Simulation summary

Task: estimate the HSE06 result for H interstitial close to the Si(001)/Si4O5N2 interface (5.5 Å on the Si side of interface 1, coordinated by 2 Si at charge +1 and by 1 Si at charge -1) (remark: one site in one model; a metastable level; its depth differs with its charge; this method missed its lab check; includes rebonding).
Answer: vertical transition level relative to the Si valence band maximum, q = -1 → 0 0.43 eV, E_rel (q: -1 → 0, after the vertical transition) 0.33 eV and ΔQ between the relaxed geometries of charge states 0 and -1 4.9 amu^½ Å

Task: estimate the HSE06 result for interstitial hydrogen close to the interface of SiO2 with the (001) face of silicon (model 2) (1.9 Å on the Si side of interface 2, coordinated by 2 Si at charge +1 and by 1 Si at charge -1) (remark: one site in one model; this method missed its lab check; includes rebonding).
Answer: vertical transition level relative to the Si valence band maximum, q = 0 → -1 1.25 eV, E_rel (q: 0 → -1, after the vertical transition) 0.43 eV and ΔQ between the relaxed geometries of charge states 0 and -1 7.0 amu^½ Å